DFT results

At the PBEsol ΔSCF on r²SCAN+rVV10 geometries level, a C atom (in a molecule with no bond to the surface; bonded to O and 2 C; one of 4 alike) of intact adsorbed Ni(acac)2 on α-cristobalite SiO2(101) with 4.9 single silanols per nm² (coverage 0.61 per nm²) (remark: its lab check passed, but had no case like this; less sure, as electrons probably drifted into a level that the hole pulls down) shows an EB(C 1s) (adsorbate-free surface E_vac = 0, calibrated to one experimental line) of 292.45 eV.
According to PBEsol ΔSCF on r²SCAN+rVV10 geometries, a C atom (in a molecule with no bond to the surface; bonded to 3 H and Si; one of 6 alike) of intact adsorbed SiMe3(NHSiMe3) on hydroxylated α-Al2O3(0001) termination with 15.3 μ-OH/nm² (adsorbate coverage of 0.73 per nm²) (remark: its lab check passed, but had no case like this) has an EB(C 1s) (adsorbate-free surface E_vac = 0, calibrated to one experimental line) of 288.48 eV.
According to r²SCAN ΔSCF on r²SCAN+rVV10 geometries, a C atom (bonded to H, 2 C and Co; one of 5 alike) of intact adsorbed CoCp(CO)2 on clean m-HfO2(001) (adsorbate coverage of 0.95 per nm²) (remark: its lab check passed, but had no case like this; the surface is metastable, as it has a lower form; a bond of the surface opens; less sure, as electrons probably drifted into a level that the hole pulls down) has an EB(C 1s) (adsorbate-free surface E_vac = 0, calibrated to one experimental line) of 289.98 eV.
According to PBEsol ΔSCF on r²SCAN+rVV10 geometries, a C atom (in C13H17HfO; bonded to 3 H and O) of reacted Hf(MeCp)2Me(OMe) (split into C13H17HfO (on O) and CH3 (on Cu)) on clean Cu2O(111) surface (adsorbate coverage of 0.81 per nm²) (remark: its lab check passed, but had no case like this; another termination may be more stable; the surface is metastable, as it has a lower form; includes a rearrangement of the slab; other products may be lower) has an EB(C 1s) (adsorbate-free surface E_vac = 0, calibrated to one experimental line) of 291.30 eV.
At the PBEsol ΔSCF on r²SCAN+rVV10 geometries level, a C atom (bonded to 3 H and C) of intact adsorbed BuPO3H2 on hydroxylated monoclinic ZrO2 (-111) facet with 4.5 μ-OH groups per nm² (adsorbate coverage of 0.75 per nm²) (remark: its lab check passed, but had no case like this; at best metastable, as a reacted form is lower) shows an EB(C 1s) (adsorbate-free surface E_vac = 0, calibrated to one experimental line) of 290.09 eV.
According to r²SCAN ΔSCF on r²SCAN+rVV10 geometries, a C atom (bonded to 2 C and Co, and to Mo of the surface) of intact adsorbed dicobalt hexacarbonyl tert-butylacetylene on adsorbate-free Mo (110) facet (adsorbate coverage of 0.65 per nm²) (remark: its lab check passed, but had no case like this; partly dissociated, with a bond stretched by over 18%) has a binding energy of the C 1s photoemission line (zero at the Fermi level, calibrated using one measured line) of 283.38 eV.
According to RPBE ΔSCF on r²SCAN+rVV10 geometries, a C atom (bonded to O and 3 C; one of 4 alike) of intact adsorbed Hf(OtBu)4 on bare Cu(111) (coverage 0.67 per nm²) (remark: its lab check passed, but had no case like this; a charge-transfer final state, so the main line may lie higher) has a binding energy of the C 1s photoemission line (zero at the Fermi level, calibrated using one measured line) of 286.71 eV.
According to PBEsol ΔSCF on r²SCAN+rVV10 geometries, a C atom (in a molecule with no bond to the surface; bonded to 3 H and C; one of 3 alike) of intact adsorbed tBuCOOH on β-Si3N4(0001) with 6.0 NH2 and 6.0 NH per nm² (coverage 0.67 per nm²) (remark: its lab check passed, but had no case like this) has an EB(C 1s) (adsorbate-free surface E_vac = 0, calibrated to one experimental line) of 288.82 eV.
According to PBEsol ΔSCF on r²SCAN+rVV10 geometries, a C atom (bonded to O and Co; one of 6 alike) of gaseous dicobalt octacarbonyl (Co2(CO)8) (isolated-molecule calculation) has a C 1s core ionization energy (vacuum-level reference, calibrated using one measured peak) of 293.83 eV and a C 1s binding energy shift relative to C bonded to 4 H in gas-phase CH4 of 2.99 eV.
According to RPBE ΔSCF on r²SCAN+rVV10 geometries, a C atom (bonded to H and 2 C, and to Co of the surface; C-C 1.43 to 1.44 Å, C-surface Co 2.36 Å; one of 2 alike) of intact adsorbed PhSH on adsorbate-free Co (0001) facet (adsorbate coverage of 1.19 per nm²) (remark: its lab check passed, but had no case like this; at best metastable, as a reacted form is lower) has a binding energy of the C 1s photoemission line (zero at the Fermi level, calibrated using one measured line) of 284.79 eV.
According to r²SCAN ΔSCF on r²SCAN+rVV10 geometries, a C atom (in C5H7O2; bonded to O and 2 C; one of 2 alike) of reacted acetylacetone (enol) (split into C5H7O2 (on La) and H (on O)) on hydroxylated (0001) surface of hexagonal La2O3 with 10.0 OH groups per nm² (adsorbate coverage of 0.83 per nm²) (remark: its lab check passed, but had no case like this; one of several forms of this termination; the surface is metastable, as it has a lower form; other products may be lower; a little less sure, as it converged slowly) has an EB(C 1s) (adsorbate-free surface E_vac = 0, calibrated to one experimental line) of 290.90 eV.
At the r²SCAN ΔSCF on r²SCAN+rVV10 geometries level, a C atom (bonded to H, 2 C and Ni; one of 4 alike) of intact adsorbed NiCp2 on adsorbate-free Ru (0001) facet (adsorbate coverage of 0.99 per nm²) (remark: its lab check passed, but had no case like this; partly dissociated, with a bond stretched by over 18%) shows a binding energy of the C 1s photoemission line (zero at the Fermi level, calibrated using one measured line) of 284.21 eV.